When alpha-Ti3SiC2 is calculated with phonons alone in r²SCAN, at 300 K, the electronic mean free path ℓ at T = 300 K from r²SCAN, with any spin–orbit coupling correction included is 9.0 nm and the phonon-limited electrical resistivity at 300 K (r2SCAN, including any spin-orbit correction) is 18.80 μΩ-cm.
When rhombohedral Hf2 P1 Se2 (R-3m, no. 166) is calculated with the Boltzmann equation for a metal (on r²SCAN's electron-phonon coupling, with PBEsol's spin-orbit correction), the electronic mean free path ℓ at T = 300 K from r²SCAN, with any spin–orbit coupling correction included is 4.6 nm, the intrinsic (phonon-limited) resistivity ρ at 300 K is 52.82 μΩ-cm, the r2SCAN resistivity of a square wire of width 8 nm at 300 K, including any spin-orbit correction is 50.1 μΩ-cm, the electron transport relaxation time τtr at 300 K (Drude model, r2SCAN, incl. any SOC correction) is 6.4 fs, the ratio of worst-direction to best-direction resistivity in r2SCAN, after any SOC correction is 12.85 and the r2SCAN electron-phonon resistivity at 300 K in the lowest-resistivity direction, including any SOC correction is 36.59 μΩ-cm.
We ran phonons alone in r²SCAN, at 300 K on Sc5AsS4 (Immm) and found that its electronic mean free path ℓ at T = 300 K from r²SCAN, with any spin–orbit coupling correction included is 3.7 nm and its intrinsic (phonon-limited) resistivity ρ at 300 K is 33.06 μΩ-cm.
When trigonal Hf2 N3 Sc1 (P-3m1, no. 164) is calculated with the Boltzmann equation for a metal (on r²SCAN's electron-phonon coupling, with PBEsol's spin-orbit correction), the electronic mean free path ℓ at T = 300 K from r²SCAN, with any spin–orbit coupling correction included is 6.7 nm, the phonon-limited electrical resistivity at 300 K (r2SCAN, including any spin-orbit correction) is 15.10 μΩ-cm, the r2SCAN resistivity of a square wire of width 8 nm at 300 K, including any spin-orbit correction is 24.9 μΩ-cm, the Drude scattering time τ at 300 K is 6.49 fs, the ratio of worst-direction to best-direction resistivity in r2SCAN, after any SOC correction is 1.14 and the r2SCAN electron-phonon resistivity at 300 K in the lowest-resistivity direction, including any SOC correction is 14.49 μΩ-cm.
When rhombohedral Mg1 O1 Sc2 (R-3m, no. 166) is calculated with phonons alone in r²SCAN, at 300 K, the electronic mean free path ℓ at T = 300 K from r²SCAN, with any spin–orbit coupling correction included is 4.6 nm and the intrinsic (phonon-limited) resistivity ρ at 300 K is 49.83 μΩ-cm.
We ran phonons alone in r²SCAN, at 300 K on cubic Si1 Tc2 V1 (Fm-3m, no. 225) and found that its electronic mean free path ℓ at T = 300 K from r²SCAN, with any spin–orbit coupling correction included is 9.7 nm and its phonon-limited electrical resistivity at 300 K (r2SCAN, including any spin-orbit correction) is 11.77 μΩ-cm.
We ran the Boltzmann equation for a metal (on r²SCAN's electron-phonon coupling, with PBEsol's spin-orbit correction) on CsCl-type TaMo and found that its electronic mean free path ℓ at T = 300 K from r²SCAN, with any spin–orbit coupling correction included is 16.6 nm, its phonon-limited electrical resistivity at 300 K (r2SCAN, including any spin-orbit correction) is 4.53 μΩ-cm, its r2SCAN resistivity of a square wire of width 8 nm at 300 K, including any spin-orbit correction is 14.2 μΩ-cm, its Drude scattering time τ at 300 K is 17.4 fs, its ratio of worst-direction to best-direction resistivity in r2SCAN, after any SOC correction is 1.00 and its r2SCAN electron-phonon resistivity at 300 K in the lowest-resistivity direction, including any SOC correction is 4.53 μΩ-cm.
We ran phonons alone in r²SCAN, at 300 K on tetragonal Ge2 Rh2 Sr1 (I4/mmm, no. 139) and found that its electronic mean free path ℓ at T = 300 K from r²SCAN, with any spin–orbit coupling correction included is 14.8 nm and its intrinsic (phonon-limited) resistivity ρ at 300 K is 15.21 μΩ-cm.
We ran phonons alone in r²SCAN, at 300 K on orthorhombic Ag3 Cd2 K1 (Cmcm, no. 63) and found that its electronic mean free path ℓ at T = 300 K from r²SCAN, with any spin–orbit coupling correction included is 18.8 nm and its phonon-limited electrical resistivity at 300 K (r2SCAN, including any spin-orbit correction) is 18.54 μΩ-cm.
We ran the Boltzmann equation for a metal (on r²SCAN's electron-phonon coupling, with PBEsol's spin-orbit correction) on orthorhombic Al1 Hf2 Si1 (Amm2, no. 38) and found that its electronic mean free path ℓ at T = 300 K from r²SCAN, with any spin–orbit coupling correction included is 7.7 nm, its intrinsic (phonon-limited) resistivity ρ at 300 K is 19.99 μΩ-cm, its r2SCAN resistivity of a square wire of width 8 nm at 300 K, including any spin-orbit correction is 27.8 μΩ-cm, its electron transport relaxation time τtr at 300 K (Drude model, r2SCAN, incl. any SOC correction) is 13.8 fs, its ratio of worst-direction to best-direction resistivity in r2SCAN, after any SOC correction is 1.75 and its r2SCAN electron-phonon resistivity at 300 K in the lowest-resistivity direction, including any SOC correction is 15.08 μΩ-cm.
When 9R Li (R-3m) is calculated with phonons alone in r²SCAN, at 300 K, the electronic mean free path ℓ at T = 300 K from r²SCAN, with any spin–orbit coupling correction included is 11.5 nm and the phonon-limited electrical resistivity at 300 K (r2SCAN, including any spin-orbit correction) is 9.13 μΩ-cm.
When orthorhombic Ir1 Nb5 (Cmmm, no. 65) is calculated with the Boltzmann equation for a metal (on r²SCAN's electron-phonon coupling, with PBEsol's spin-orbit correction), the electronic mean free path ℓ at T = 300 K from r²SCAN, with any spin–orbit coupling correction included is 11.0 nm, the phonon-limited electrical resistivity at 300 K (r2SCAN, including any spin-orbit correction) is 10.81 μΩ-cm, the r2SCAN resistivity of a square wire of width 8 nm at 300 K, including any spin-orbit correction is 16.3 μΩ-cm, the electron transport relaxation time τtr at 300 K (Drude model, r2SCAN, incl. any SOC correction) is 15.1 fs, the resistivity anisotropy ρ_max/ρ_min is 2.05 and the lowest principal resistivity ρ_min at 300 K (phonon scattering only) is 8.30 μΩ-cm.
When orthorhombic Ga1 Pt1 Y1 (Pnma, no. 62) is calculated with the Boltzmann equation for a metal (on r²SCAN's electron-phonon coupling, with PBEsol's spin-orbit correction), the electronic mean free path ℓ at T = 300 K from r²SCAN, with any spin–orbit coupling correction included is 4.5 nm, the phonon-limited electrical resistivity at 300 K (r2SCAN, including any spin-orbit correction) is 42.79 μΩ-cm, the r2SCAN resistivity of a square wire of width 8 nm at 300 K, including any spin-orbit correction is 43.4 μΩ-cm, the electron transport relaxation time τtr at 300 K (Drude model, r2SCAN, incl. any SOC correction) is 8.4 fs, the resistivity anisotropy ρ_max/ρ_min is 2.18 and the lowest principal resistivity ρ_min at 300 K (phonon scattering only) is 32.95 μΩ-cm.
We ran phonons alone in r²SCAN, at 300 K on Sr2Pd6As5 (I4/mmm) and found that its electronic mean free path ℓ at T = 300 K from r²SCAN, with any spin–orbit coupling correction included is 3.1 nm and its intrinsic (phonon-limited) resistivity ρ at 300 K is 51.79 μΩ-cm.
Experiment gives MoC (hexagonal) a resistivity of 50 μΩ cm. We ran phonons alone in r²SCAN, at 300 K on WC-type MoC and found that its electronic mean free path ℓ at T = 300 K from r²SCAN, with any spin–orbit coupling correction included is 22.5 nm and its intrinsic (phonon-limited) resistivity ρ at 300 K is 8.43 μΩ-cm.
We ran phonons alone in r²SCAN, at 300 K on Ca2CuNiN2 (Pmmm) and found that its electronic mean free path ℓ at T = 300 K from r²SCAN, with any spin–orbit coupling correction included is 65.4 nm and its intrinsic (phonon-limited) resistivity ρ at 300 K is 3.87 μΩ-cm.
When monoclinic C1 Nb1 Ti2 (C2/m, no. 12) is calculated with phonons alone in r²SCAN, at 300 K, the electronic mean free path ℓ at T = 300 K from r²SCAN, with any spin–orbit coupling correction included is 2.9 nm and the intrinsic (phonon-limited) resistivity ρ at 300 K is 43.32 μΩ-cm.
When orthorhombic Ge4 Pd4 Zr3 (Immm, no. 71) is calculated with phonons alone in r²SCAN, at 300 K, the electronic mean free path ℓ at T = 300 K from r²SCAN, with any spin–orbit coupling correction included is 13.0 nm and the intrinsic (phonon-limited) resistivity ρ at 300 K is 61.08 μΩ-cm.
We ran phonons alone in r²SCAN, at 300 K on B2 RhGa and found that its electronic mean free path ℓ at T = 300 K from r²SCAN, with any spin–orbit coupling correction included is 13.6 nm and its intrinsic (phonon-limited) resistivity ρ at 300 K is 12.79 μΩ-cm.
We ran phonons alone in r²SCAN, at 300 K on cubic Mo7 Ti1 (Im-3m, no. 229) and found that its electronic mean free path ℓ at T = 300 K from r²SCAN, with any spin–orbit coupling correction included is 16.8 nm and its intrinsic (phonon-limited) resistivity ρ at 300 K is 5.62 μΩ-cm.
We ran phonons alone in r²SCAN, at 300 K on orthorhombic As2 Ni3 (Ibam, no. 72) and found that its electronic mean free path ℓ at T = 300 K from r²SCAN, with any spin–orbit coupling correction included is 7.6 nm and its intrinsic (phonon-limited) resistivity ρ at 300 K is 21.56 μΩ-cm.
When Sc2HfN3 (P-3m1) is calculated with the Boltzmann equation for a metal (on r²SCAN's electron-phonon coupling, with PBEsol's spin-orbit correction), the electronic mean free path ℓ at T = 300 K from r²SCAN, with any spin–orbit coupling correction included is 11.4 nm, the phonon-limited electrical resistivity at 300 K (r2SCAN, including any spin-orbit correction) is 13.78 μΩ-cm, the r2SCAN resistivity of a square wire of width 8 nm at 300 K, including any spin-orbit correction is 29.2 μΩ-cm, the electron transport relaxation time τtr at 300 K (Drude model, r2SCAN, incl. any SOC correction) is 12.4 fs, the ratio of worst-direction to best-direction resistivity in r2SCAN, after any SOC correction is 1.38 and the r2SCAN electron-phonon resistivity at 300 K in the lowest-resistivity direction, including any SOC correction is 12.52 μΩ-cm.
Measurements on Ta4AlC3 (P63/mmc) find a resistivity of 38.6 μΩ cm (β, ceramic). When Ta4AlC3 MAX phase is calculated with the Boltzmann equation for a metal (on r²SCAN's electron-phonon coupling, with PBEsol's spin-orbit correction), the electronic mean free path ℓ at T = 300 K from r²SCAN, with any spin–orbit coupling correction included is 3.8 nm, the intrinsic (phonon-limited) resistivity ρ at 300 K is 56.57 μΩ-cm, the r2SCAN resistivity of a square wire of width 8 nm at 300 K, including any spin-orbit correction is 66.4 μΩ-cm, the electron transport relaxation time τtr at 300 K (Drude model, r2SCAN, incl. any SOC correction) is 8.2 fs, the ratio of worst-direction to best-direction resistivity in r2SCAN, after any SOC correction is 1.77 and the r2SCAN electron-phonon resistivity at 300 K in the lowest-resistivity direction, including any SOC correction is 48.37 μΩ-cm.
We ran the Boltzmann equation for a metal (on r²SCAN's electron-phonon coupling, with PBEsol's spin-orbit correction) on trigonal C1 Hf6 (P-31m, no. 162) and found that its electronic mean free path ℓ at T = 300 K from r²SCAN, with any spin–orbit coupling correction included is 4.8 nm, its phonon-limited electrical resistivity at 300 K (r2SCAN, including any spin-orbit correction) is 64.62 μΩ-cm, its r2SCAN resistivity of a square wire of width 8 nm at 300 K, including any spin-orbit correction is 67.8 μΩ-cm, its electron transport relaxation time τtr at 300 K (Drude model, r2SCAN, incl. any SOC correction) is 14.9 fs, its resistivity anisotropy ρ_max/ρ_min is 1.60 and its lowest principal resistivity ρ_min at 300 K (phonon scattering only) is 48.40 μΩ-cm.